Computed values

1. Co2LaGe2 (I4/mmm): PET-OMAD-S (machine-learned potential) minimum optical phonon frequency ω_min at the Γ point (imaginary modes negative) 96.14 cm⁻¹